Computed values

Formula	Symmetry	Case	Theory	Result
PdIn2Sn2	I41/amd	tin-119 Mössbauer spectra	r²SCAN	Sn isomer shift relative to CaSnO3 or SnO2 2.54 mm/s; nuclear quadrupole splitting of Sn -0.61 mm/s; EFG tensor eigenvalue Vzz for Sn 7.37 ×10²¹ V/m²; asymmetry parameter η of the Sn EFG tensor 0.16
CaMg5Ag6	Immm	-	r²SCAN	EFG tensor eigenvalue Vzz for Ca 0.84 ×10²¹ V/m²; asymmetry parameter η of the Ca EFG tensor 0.30; Ca quadrupolar coupling constant CQ (absolute value) 0.829 MHz; highest ν_NQR(Ca) 0.176 MHz
Rb2ZrF6 (rubidium hexafluorozirconate)	Cmcm	-	r²SCAN	Rb 4p PDOS per atom integrated over occupied states 6.0; centre of gravity of the occupied Rb 4p states with respect to the top of the valence band -6.91 eV; Zr 4d PDOS per atom integrated over occupied states 1.5; centre of gravity of the occupied Zr 4d states with respect to the top of the valence band -2.88 eV; F 2p PDOS per atom integrated over occupied states 5.6; centre of gravity of the occupied F 2p states with respect to the top of the valence band -1.57 eV
AgUCl6	C2/m	-	r²SCAN+rVV10	G 8.4 GPa; tensile modulus 21.8 GPa; Poisson's ratio ν 0.30; calculated density 4.30 g/cm3; B 16.8 GPa; universal anisotropy index A^U 1.1
CuPd2Cl6	C2/c	-	r²SCAN+U+rVV10	theoretical direct band gap 0.64 eV
Na3FeSiO4(CO3)	P21/m	-	r²SCAN+U	E_hull 0.0 meV atom⁻¹; calculated density 3.07 g/cm3
(NH4)2S2O8	P21/c	-	r²SCAN+rVV10	dNN(N–H) 1.02 Å; dNN(S–O) 1.44 Å; O–O nearest-neighbor distance 1.49 Å
YbSe4Br6	P-1	-	r²SCAN+rVV10	spin polarisation at the Fermi level -100 %
Pb(HF2)F3	C2/c	-	r²SCAN+rVV10	average Bader volume per Pb atom 13.2 Å3; average Bader volume per H atom 0.8 Å3; average Bader volume per F atom 14.5 Å3
K3Au5Pb	Imma	-	r²SCAN	K 3p PDOS per atom integrated over occupied states 6.0; normalized first moment of the occupied K 3p projected density of states about EF -15.26 eV; Au 5d PDOS per atom integrated over occupied states 9.8; normalized first moment of the occupied Au 5d projected density of states about EF -4.34 eV; Pb 6s PDOS per atom integrated over occupied states 1.7; normalized first moment of the occupied Pb 6s projected density of states about EF -8.85 eV
NaTlNiCl6	P-31c	-	HSE	size of the largest magnetic moment inside any nickel atomic sphere 1.70 Bohr magnetons
Sn2SbSe4	Fdd2	-	r²SCAN+rVV10	dNN(Sb–Se) 2.72 Å; dNN(Sn–Se) 2.78 Å
Ba2FePtO6	R-3m	-	r²SCAN+U	ΔHf -2.01 eV atom⁻¹
Sc2O2Se	P63/mmc	-	r²SCAN	average QTAIM charge of Sc 2.00 e; average QTAIM charge of O -1.37 e; average QTAIM charge of Se -1.26 e
C10H22N4S2	P21/c	-	r²SCAN+rVV10	CBM effective mass 5.60 mₑ
BaAgAuSiTe4	C2	-	r²SCAN+rVV10 shifted to the HSE06 gap	refractive index along the b axis at 589 nm 3.35; n(589 nm) at 66° from c 3.66; real part of the refractive index at 589 nm with the electric field 24° off the a axis 3.83